Calculated properties

Compound  Symmetry  Theory  States at Fermi level with spin-orbit coupling [per eV per atom]
LaAu  Cmcm, no. 63  r²SCAN  0.63
NbMoPt4  Pmmm  r²SCAN  0.55
La3IrAg2  Cmmm, no. 65  r²SCAN  0.82
NaLiSn2Se4  Fmm2, no. 42  r²SCAN+rVV10  0.16